Crystal & Symmetry & Case & Functional & Outer atoms move out from slab middle (O) [Å] \\
\hline
SrAgVO4 & P21/m & (001) surface, ending in O over Ag and V & r²SCAN & 0.02 \\